DFT results

r2SCAN+rVV10 run on α-cristobalite SiO2(101) with a single-silanol density of 4.9 nm⁻², band of the Si-O stretch of O bonded to Hf and Si (one mode per cell) at the reacting site before the step O-Hf(C5H5)(NMe2)(OH)* + H2O → O-Hf(C5H5)(OH)2* + HNMe2 (earlier: HfCp(NMe2)3 binds at O-H and loses NMe2 as HNMe2, then H2O replaces the grafted group's NMe2 with OH, releasing HNMe2), simulation cell of 1.6 nm² (remark: such values missed their lab check in r2SCAN+rVV10) finished: harmonic vibrational wavenumber ν̃ = 1028 cm-1, harmonic band position after H → D exchange = 1025 cm-1